| compound | space group | method | Mo spin moment [Bohr magnetons] |
|---|---|---|---|
| delta3-molybdenum mononitride | - | r2SCAN0 | 0.65 |
| Mo2N | I41/amd | B3LYP | 0.00 |
| potassium red bronze (Mo₃KO₉) | - | HSE06 | 0.00 |
| Ir3Ge7-type trimolybdenum heptaantimonide | - | PBE0 | 0.00 |